Simulation summary

[DFT (PBEsol)] tetragonal Ru2LaGe2 in I4/mmm, +1% biaxial strain in the (110) plane: lowest optical phonon at the zone centre (negative if imaginary) = 100.1 cm⁻¹
[DFT (PBEsol)] tetragonal SiO2 in I4_1/amd, +4.5% biaxial strain in the (100) plane, other dimensions held: lowest optical phonon at the zone centre (negative if imaginary) = 274.0 cm⁻¹, mean electronic relative permittivity = 3.371; vs experiment: unstrained SiO2 (phase not stated): electronic permittivity 2.37